[r2SCAN+rVV10] monoclinic KSrTaS₄ [#11]: electron effective mass m* = 1.20 m_e
[DFT-r2SCAN] tetragonal LaCu₂ScO₂Se₂ [#99]: electron effective mass m* = 1.10 m_e
[DFT-r2SCAN] LaY15O24 [C2]: electron effective mass m* = 0.61 m_e
[r2SCAN+rVV10] KIrCl4 [C2/c]: electron effective mass m* = 4.20 m_e
[DFT-r2SCAN] K3AmF8 [I4/mmm]: electron effective mass m* = 26.00 m_e
[r2SCAN+rVV10] orthorhombic FrPu₂Cl₇ [#65]: electron effective mass m* = 10.00 m_e
[r2SCAN+rVV10] triclinic C₂₄H₄₄N₂O₄ [#2]: electron effective mass m* = 8.40 m_e
[r2SCAN+rVV10] orthorhombic Ba₃GaS₄Br [#62]: electron effective mass m* = 0.66 m_e
[r2SCAN+U] monoclinic NiIrO₄ [#13]: electron effective mass m* = 1.90 m_e
[DFT-r2SCAN] Rb2CrPu3O12 [C2/m]: electron effective mass m* = 3.50 m_e
[r2SCAN+rVV10] CsLiSiP2 [C2/m]: electron effective mass m* = 0.34 m_e
[DFT-r2SCAN] orthorhombic K₃CuGe₄ [#59]: electron effective mass m* = 0.49 m_e
[DFT-r2SCAN] tetragonal Sr₂GdRuO₆ [#87]: electron effective mass m* = 0.70 m_e
[r2SCAN+U+rVV10] orthorhombic Cs₂TiI₄ [#69]: electron effective mass m* = 5.60 m_e
[r2SCAN+rVV10] orthorhombic CsLaCdSe₃ [#63]: electron effective mass m* = 0.31 m_e
[DFT-r2SCAN] BaFeN2 [Cmce]: electron effective mass m* = 2.60 m_e
[r2SCAN+U] Rb2UI4Br2 [C2/m]: electron effective mass m* = 21.00 m_e
[r2SCAN+rVV10] hexagonal lead telluride (PbTe) [#194]: electron effective mass m* = 0.20 m_e [expt.: PbTe (halite, Fm-3m): electron mass = 0.21 m_e (density-of-states)]
[DFT-r2SCAN] monoclinic Cs₃HoF₆ [#12]: electron effective mass m* = 0.50 m_e
[DFT-r2SCAN] Tl2Ba(CO3)2 [R-3m]: electron effective mass m* = 0.79 m_e
[DFT-r2SCAN] monoclinic SrTiV₂O₈ [#15]: electron effective mass m* = 1.30 m_e
[r2SCAN+rVV10] orthorhombic PrAsTe [#62]: electron effective mass m* = 0.20 m_e
[DFT-r2SCAN] monoclinic Ba₇Sr₅Mo₄N₁₆ [#4]: electron effective mass m* = 1.20 m_e
[r2SCAN+rVV10] triclinic C₆H₇NO₅ [#2]: electron effective mass m* = 11.00 m_e
[r2SCAN+rVV10] monoclinic Hg₂InAlCl₄ [#8]: electron effective mass m* = 0.72 m_e
[r2SCAN+rVV10] trigonal BaAgRhCl₆ [#149]: electron effective mass m* = 3.30 m_e
[r2SCAN+rVV10] monoclinic Rb₃HfS₃ [#12]: electron effective mass m* = 1.10 m_e
[r2SCAN+rVV10] tetragonal Sr₄SiP₄ [#137]: electron effective mass m* = 0.68 m_e
[r2SCAN+rVV10] triclinic C₁₁H₉Br₃Cu₂N₂O₂ [#2]: electron effective mass m* = 10.00 m_e
[r2SCAN+rVV10] tetragonal RbNaMg₂P₂ [#99]: electron effective mass m* = 0.25 m_e
[DFT-r2SCAN] cubic Li₂BaSrH₆ [#225]: electron effective mass m* = 0.42 m_e
[r2SCAN+U+rVV10] Tl3VCl7 [Cm]: electron effective mass m* = 1.90 m_e